gas-phase dissociation Ge(OEt)3⁻ → Ge(OEt)2 + OEt⁻
functional: ωB97M-V//ωB97X-D3(BJ)
remark: not checked against measurements
dissociation energy at 0 K: 2.51 eV